First-principles data

Ir<sub>4</sub>Zn<sub>3</sub>Ge (space group Im-3m, No. 229)
functional: r2SCAN, at 300 K with vibrations
vibrationally corrected r²SCAN volume at 300 K: 13.72 Å^3/atom